Calculated properties

dissociation of adsorbed N2H4 into 2 adsorbed NH2 on Rh(111) with 9.9 preadsorbed CO per nm², 1.01 nm² cell by RPBE//rev-vdW-DF2 (remark: not checked against measurements) => energy of reaction with all species adsorbed separately -0.20 eV
Si(100)-(2×1):H with one H per dimer atom, etch step (*Si)2(*SiH)SiH + F2(g) → (*Si)2SiHF + *SiHF (F2 breaking the Si-Si dimer bond; biaxially strained by +2%), 1.23 nm² cell by r2SCAN+rVV10 (remark: not checked against measurements) => E(product) − E(separated reactants) -7.92 eV, ΔE_rxn (separated reactants → product, best site found) -8.01 eV
the reaction H2O* → OH* + H* on Mo(110) precovered with 4.5 N(CH3)2 per nm², 1.12 nm² cell by rev-vdW-DF2 (remark: not checked against measurements) => energy of reaction with all species adsorbed separately -1.49 eV
CC(O)CHC(CF2)O(ads) → CC(O)CHC(CF)O(ads) + F(ads) on Al/Cu-terminated η2-CuAl(001) in the b < c < a axis setting by optB88-vdW//rev-vdW-DF2 (remark: not checked against measurements; the surface itself rearranges) => energy of reaction with all species adsorbed separately -1.72 eV
surface reaction CoCl2* + Si* ⟶ CoCl* + SiCl* over Si-terminated CoSi2(111) with 16.1 nm⁻² of preadsorbed Si, 1.12 nm² cell by RPBE//rev-vdW-DF2 (remark: this method puts whole depositions too far uphill; it may split as it lands) => energy of reaction with all species adsorbed separately -0.24 eV
surface reaction CHCHCHCC_ads → CCHCHCC_ads + H_ads on single-crystal Ir(100) by r2SCAN+rVV10//rev-vdW-DF2 (remark: not checked against measurements) => energy of reaction with all species adsorbed separately 0.13 eV
CH3C(CH)N_ad → CH3CN_ad + CH_ad on NiSi(010) (Ni/Si-term., b < a < c) by r2SCAN+rVV10//rev-vdW-DF2 (remark: not checked against measurements) => energy of reaction with all species adsorbed separately -0.02 eV
the reaction CHNH2* → NH2* + CH* on Si-terminated Mo5Si3(110) by rev-vdW-DF2 (remark: not checked against measurements) => energy of reaction with all species adsorbed separately -1.07 eV
surface reaction Al(CH2CHCH2)(C2H5)_ads → Al(C2H5)_ads + CH2CHCH2_ads on NiAl(100), Al termination by r2SCAN+rVV10//rev-vdW-DF2 (remark: this method puts whole depositions too far uphill) => energy of reaction with all species adsorbed separately -0.68 eV
CH3C(CH2)CH2* → CH3C(CH)CH2* + H* on Al/Cu-terminated θ-CuAl2(101) by r2SCAN+rVV10//rev-vdW-DF2 (remark: not checked against measurements; the surface itself rearranges) => energy of reaction with all species adsorbed separately 0.12 eV
the reaction CHNH2* → CHNH* + H* on Al-terminated Ni2Al3(10-11) by rev-vdW-DF2 (remark: not checked against measurements) => energy of reaction with all species adsorbed separately -0.81 eV
BHN(C(CH3)(NCH3))(CH3)* + H* formation from BH2N(C(CH3)(NCH3))(CH3)* on a (10-11)-oriented Ru surface by r2SCAN+rVV10//rev-vdW-DF2 (remark: not checked against measurements; a lower, chelated state may have been missed) => energy of reaction with all species adsorbed separately -0.41 eV
bare 4H polytype SiC(11-20), etch step CCl4(g) → CCl3 (on 1 Si) + Cl (on 1 Si), where the CCl3 is held only through its Cl, with no bond from its C to the surface (CCl4 breaking its C-Cl bond), 1.07 nm² cell by r2SCAN+rVV10 (remark: not checked against measurements; a far lower form of the product probably exists) => E(product) − E(separated reactants) -1.19 eV